Q: What does r²SCAN on r²SCAN+rVV10 geometries give for an O atom (in C2H6AlO3; bonded to 2 O) of the adsorbed product of the step O-AlMe2* + O3 → O-AlMe(CH2-OOOH)* (earlier: AlMe3 monomer binds at O-H and loses Me as CH4) on low-cristobalite SiO₂ (101) facet terminated by single silanols at 4.9/nm² (adsorbed at a surface density of 0.61 × 10¹⁴ per cm²) (remark: the product may have lower forms; less sure, as electrons probably drifted into a level that the hole pulls down)?
A: The Bader charge on core-ionised O, counting the hole's positive charge is 0.05 e and the change in adsorbate Bader electron population from the ground state to the core-hole state (overestimates electron transfer) is 0.12.